First-principles data

1. Hf2Ge (I4/mcm), -1.6% biaxial strain in the (110) plane: r2SCAN+SOC V/N 19 Å³/atom
2. Cu7Ni2Sn2Sb (P-3m1, No. 164): GGA-PBEsol density of states N(E) averaged over approximately EF ± 0.4 eV 0.309 states/eV per atom
3. TiSiC2 (P63mc, No. 186), uniaxial strain ε = -1.5% along [11-20]: GGA-PBEsol V/N 12 Å³/atom
4. FePd2Ni (P2/m), at 12 GPa: vdW-DF-C09 V/N 12 Å³/atom